First-principles data

Nb3Ni8 (C2/m) was studied in PBE, where its formation energy from the elements equals -0.3 eV per atom.
Ta2NbB2 (P4/mbm) was studied in PET-OMat-S (machine-learned potential), where its formation energy from the elements equals -0.6 eV per atom.
Within PET-OMat-S (machine-learned potential), TaGa2Al (I-4m2) is found to have a formation energy from the elements of -0.2 eV per atom.
Within PBE+D3(BJ), rutile-type SiO2 (remark: doubtful: it includes the strain energy of another functional's geometry) is found to have a formation energy from the elements of -2.7 eV per atom. In experiments on SiO2 (P42/mnm), the formation enthalpy is -874.4 kJ/mol (stishovite, 298 K).